DFT results

DD-RSH-CAM run on zincblende GeSi (space group F-43m, #216), point defect Co_{Si} (remark: this charge state isn't settled) finished: nearest-neighbor Co-Ge distance (charge state -2) = 2.39 Å, Co displacement from the ideal lattice site, charge state -2 = 0.04 Å